We ran r²SCAN on r²SCAN+rVV10 geometries on a Cl atom (bonded to Ta, and to Al of the surface; Cl-Ta 2.62 Å, Cl-surface Al 2.19 Å) of intact adsorbed TaCl5 on amorphous Al$_{2}$O$_{3}$ surface with F at an areal density of 7.2 atoms/nm² (adsorbate coverage of 0.90 per nm²) (remark: one small patch, and a learned potential made the glass; the surface is metastable, as it has a lower form; a bond of the surface opens) and found that its ground-state q$_{Bader}$(Cl) is -0.74 e, its Bader charge on Cl in the core-hole state, including the charge of the hole is -0.02 e and its Bader electrons gained by the adsorbate upon core-hole creation (overestimates the charge transfer) is 0.14.